Simulation summary

the dissociation of adsorbed C2H6 into adsorbed C2H5 and H on Ru(10-11) was studied in harmonic transition-state theory on r2SCAN+rVV10//rev-vdW-DF2 (remark: the same calculation in rev-vdW-DF2 missed its lab check on barriers), where its log10 of the rate constant of the forward reaction in s⁻¹ at 200 °C equals 7.8, its log10 of the rate constant of the forward reaction in s⁻¹ at 300 °C equals 8.5, its log10 of the rate constant of the forward reaction in s⁻¹ at 400 °C equals 9.0, its common logarithm of the rate constant of the back reaction in s⁻¹ per site, at 300 °C and unit coverages equals 3.1 and its log10 of the reactive uptake coefficient per gas-surface collision at T = 300 °C equals -1.9. the dissociation of adsorbed CHOH into adsorbed COH and H on Mo(111) was studied in harmonic transition-state theory on RPBE//rev-vdW-DF2, where its log10 of the rate constant of the forward reaction in s⁻¹ at 200 °C equals 9.0, its log10 of the rate constant of the forward reaction in s⁻¹ at 300 °C equals 9.8, its log10 of the rate constant of the forward reaction in s⁻¹ at 400 °C equals 10.3 and its common logarithm of the rate constant of the back reaction in s⁻¹ per site, at 300 °C and unit coverages equals 5.2.